Calculated properties

With HSE06 on r2SCAN geometries, we obtain for a Ga atom (bonded to 4 O at 1.85 to 1.94 Å) in amorphous InGaZnO4 of low density (5.24 g/cm³) (defect-free, quenched sample 2) (remark: such values missed their lab check; a learned potential made the glass) a NQCC C_Q for Ga-71 of 18.1 MHz.